First-principles data

monoclinic hafnium oxide (No. 14), Ti dopant on a Hf site adjacent to an Al dopant on a Hf site, in the q = -1 charge state by r²SCAN (remark: such values missed their lab check) => initial-state O 1s binding-energy shift from the perfect crystal (one atom 3.0 Å from the defect's centre, the lower in value of 2 sorts there) -0.38 eV, initial-state O 1s binding-energy shift from the perfect crystal (one atom 3.0 Å from the defect's centre, the higher in value of 2 sorts there) -0.15 eV, initial-state O 1s binding-energy shift from the perfect crystal (one atom 3.2 Å from the defect's centre) -0.22 eV, initial-state O 1s binding-energy shift from the perfect crystal (one atom 3.3 Å from the defect's centre) -0.47 eV, initial-state O 1s binding-energy shift from the perfect crystal (one atom 3.7 Å from the defect's centre) -0.29 eV, initial-state O 1s binding-energy shift from the perfect crystal (one atom 4.2 Å from the defect's centre) -0.86 eV
sapphire (alumina), La dopant on an Al site adjacent to a La dopant on an Al site, in the q = 0 charge state by r²SCAN (remark: such values missed their lab check) => initial-state O 1s binding-energy shift from the perfect crystal (one atom 4.0 Å from the defect's centre) 0.41 eV, initial-state O 1s binding-energy shift from the perfect crystal (one atom 4.2 Å from the defect's centre) -0.45 eV, initial-state O 1s binding-energy shift from the perfect crystal (one atom 4.4 Å from the defect's centre) 0.37 eV
rhombohedral perovskite lanthanum aluminate, Cu dopant on an Al site, in the q = +2 charge state by r²SCAN (remark: such values missed their lab check; the ground state's spin is unsure) => initial-state O 1s binding-energy shift from the perfect crystal (mean over 6 atoms 1.9 Å from the defect's centre) 1.26 eV, initial-state O 1s binding-energy shift from the perfect crystal (mean over 2 atoms 4.3 Å from the defect's centre) 0.38 eV
zircon-type hafnium silicate, interstitial H adjacent to the O vacancy, in the q = +1 charge state by r²SCAN (remark: such values missed their lab check; the H fills the vacancy) => initial-state O 1s binding-energy shift from the perfect crystal (one atom 4.2 Å from the defect's centre) 0.64 eV, initial-state O 1s binding-energy shift from the perfect crystal (mean over 2 atoms 4.3 Å from the defect's centre) 0.46 eV